Calculations on an O atom (bonded to 1 In, 1 Ga and 1 Zn; 3.67 Å from the defect) at an O vacancy (charge 0; the missing O was bonded to 2 In, 1 Ga and 1 Zn; nearest metals Ga at 1.7 Å, In at 2.1 Å, In at 2.4 Å, Zn at 2.7 Å and Zn at 2.9 Å) in amorphous mixed oxide of indium, gallium and zinc in the atomic proportions 2:1:3 with DFT (r2SCAN) (remark: not checked against measurements; a learned potential made the glass; it may ionize in a larger cell; with the core hole its sign may differ) yield an initial-state contribution to the O 1s binding energy shift from the average over O atoms in the defect-free film of -0.61 eV and a defect-induced initial-state shift in the O 1s binding energy of the same atom of 0.13 eV.
Calculations on the gas-phase reaction YCl3(NMe3) → YCl3 + NMe3 with ωB97M(2)//PBE0-D3(BJ) (remark: not checked against measurements) yield a DH_298 (bond dissociation enthalpy) of 170.3 kJ mol⁻¹.